A surface Ta atom (bonded to 5 O, and to N of the adsorbate; 3.8 Å below the adsorbate-free surface's top heavy atom) beside intact adsorbed aniline on amorphous Ta$_2$O$_5$ bearing 4.7 OH groups per square nanometer (coverage 0.79 per nm²) was studied in r2SCAN+rVV10 (remark: one small patch, and a learned potential made the glass; the surface is metastable, as it has a lower form), where its shortest Ta-O bond distance equals 1.87 Å, its longest Ta–O bond length equals 2.00 Å and its Ta–N(ads) bond length equals 2.44 Å.